We ran DFT (PBEsol) on AlTaO4 (space group P2/c) and found that its calculated bandgap is 3.62 eV.